When Fe5Ni6Cu (Cmmm) is calculated with EAM (force field) (remark: without LO-TO splitting), the highest Γ-point phonon frequency is 298 cm-1.

When a (112̄0) slab of C1 Hf1 Sb1 Zr1 (#164) (6.8 Å thick film) is calculated with r²SCAN, the mean nearest-neighbor separation is 2.374 Å, the film thickness (nucleus to nucleus) is 5.666 Å and the shortest interatomic distance is 2.171 Å.

We ran GGA-PBEsol on Pt6Ag2Zn (Fmmm) and found that its average volume per atom is 15 Å³/atom.

When a (112̄0) slab of C1 Ge1 Pb2 (#160) (4.0 Å thick film) is calculated with GGA-PBEsol, the ionization energy is 4.5 eV.

When As3 La8 P1 Se4 (#166) is calculated with r²SCAN, the lattice parameter a is 8.670 Å and the unit-cell edge length c is 21.34 Å.

When the (100) surface of ZrTi3N4 (I4/mmm) (6.5 Å film) is calculated with HSE, the vacuum work function is 2.5 eV.

We ran r2SCAN+rVV10 on Pt substituting for Si in stishovite (SiO2) (P42/mnm) (1 in 16) and found that its substitution energy is 8.0 eV.

We ran r²SCAN on Ag substituting for Sn in Sr3Sn2O7 (Cmcm) (1 in 8) and found that its total magnetization of the cell is 1 μ_B and its maximum spin magnetic moment on a single atom is 0.349 μ_B.